First-principles data

Formula; Symmetry; Case; Functional; Result; experiment
Ag₇In₃; P1̄, No. 2; neutral point defect V_Ag (site 4 of 4), 30-atom cell; PBEsol; density of states within about 0.4 eV of the Fermi level 0.292 states/eV per atom; -
SrReO₃; C2/m, No. 12; point defect Nb_Re, 1 in 6; HSE06; "lattice constant a 12.77 Å; lattice constant b 5.765 Å; lattice constant c 4.321 Å; mean distance from the doped site to its 5 nearest neighbours 2.068 Å; change in volume per atom 1.333 %"; -
LaMoN₃; P2₁/m, No. 11; -; PET-OMAD-S (machine-learned potential); formation energy -0.83 eV per atom; -
YScAs; P4/nmm, No. 129; -; r2SCAN+SOC; density of states within about 0.2 eV of the Fermi level 0.733 states/eV per atom; -
TaN; P-62m; -; r2SCAN; "lattice constant a 5.210 Å; lattice constant c 2.913 Å; density 14.18 g/cm³; mean distance to the nearest neighbour 2.085 Å; mean distance from N to its 5 nearest neighbours 2.143 Å"; a = 5.191, c = 2.906 Å (ε, hexagonal), density = 13800 kg/m³ (ε, hexagonal)
SnSi5C3Ge3; Pmm2; As substituting for C (site 1 of 3), 1 in 12; HSE06; density of states within about 0.4 eV of the Fermi level 0.071 states/eV per atom; -
ZrS2; Fd-3m; -; PET-OMAD-S (machine-learned potential); "longitudinal speed of sound in a polycrystal 4.583 km/s; transverse speed of sound in a polycrystal 2.700 km/s; elastic Debye temperature 315.3 K"; -
CoPS; P21/c; (010) surface, 5.3 Å film; HSE06; ionization energy 5.55 eV; -
PtCu4; -; (001) film, about 7 Å thick, with Ag for the outermost Cu; PBEsol; density of states within about 0.2 eV of the Fermi level 0.352 states/eV per atom; -
Mn₃Ni; P6₃/mmc, No. 194; -; MEAM (force field); bulk modulus 146 GPa; -
CuAsSe₂; Pnma, No. 62; neutral point defect Cuᵢ, 32-atom cell; rVV10; largest shift of a host atom 1.471 Å; -
Pd4Cu3In2; C2/m; (001) surface, 15.9 Å film; HSE06; density of states within about 0.2 eV of the Fermi level 0.246 states/eV per atom; -